DFT results

At the r2SCAN meta-GGA level, Si in P21/m (at 2 GPa) shows a longest Si bond length in the first coordination shell of 2.378 Å and a relative change in volume ΔV/V0 of -2.149 %.